Simulation summary

ordered In0.4Al0.6As0.2Sb0.8 (space group R3m); DFT-r2SCAN; E_form: -0.3 eV atom⁻¹